Pb₂CaSrTe₄ in Imma
functional: TM
theoretical VBM–CBM gap: 2.01 eV

PtCoFeV in Pmmm
functional: r²SCAN
remark: doubtful
E_f: -0.33 eV per atom